crystal; symmetry; theory; near-Fermi-level density of states (DOS, window half-width ≈ 0.4 eV) [states/eV per atom]
GeCSi10; Cm, no. 8; DFT-r2SCAN; 0.067